1. Ba0.6Ti0.4O1.4 deposited on GaN: r²SCAN with hybrid band edges (remark: a learned potential made the glass) valence band offset (VBO, hole barrier) 0.675 eV
2. Ru(0001)/Bi2Se3(0001) interface: r²SCAN+rVV10 with HSE06 band edges (remark: this method failed a lab check: a barrier's change between two metals on one substrate) hole injection barrier 1.15 eV
3. Al2O3 with a crystalline Hf3Al overlayer: r²SCAN with HSE06 band edges (remark: a learned potential made the glass; doubtful) hole injection barrier 4.788 eV
4. Al2O3 with a crystalline MoZr overlayer, with 4.5 O/nm² at the interface: r²SCAN with HSE06 band edges (remark: a learned potential made the glass; doubtful) hole injection barrier 4.716 eV
5. Sc0.6Y0.4O0.91N0.39 deposited on GaN: r²SCAN with hybrid band edges (remark: a learned potential made the glass) valence band offset (VBO, hole barrier) -0.377 eV
6. Al2O3 with a crystalline NbWC2 overlayer, with 2 O/nm² at the interface: r²SCAN with HSE06 band edges (remark: a learned potential made the glass; doubtful) hole injection barrier 3.299 eV
7. HfO2 with a crystalline Ag3Mo overlayer: r²SCAN with HSE06 band edges (remark: a learned potential made the glass; doubtful) hole injection barrier 3.799 eV
8. monolayer BiOBr on Cu(111): r²SCAN+rVV10 with HSE06 band edges (remark: this method failed a lab check: a barrier's change between two contacts, against spectra) hole injection barrier 3.487 eV
9. HfSiO4 with a largely disordered AlPb overlayer: r²SCAN with HSE06 band edges (remark: a learned potential made the glass; doubtful) hole injection barrier 4.875 eV
10. amorphous ErScO3 on GaN: r²SCAN with hybrid band edges (remark: a learned potential made the glass; 4f levels left out) valence band offset (VBO, hole barrier) 1.152 eV
11. HfO2 with a Nb3Hf overlayer: r²SCAN with HSE06 band edges (remark: a learned potential made the glass; doubtful) hole injection barrier 4.17 eV
12. HfO2 with a Ta3Zr overlayer: r²SCAN with HSE06 band edges (remark: a learned potential made the glass; doubtful) hole injection barrier 4.32 eV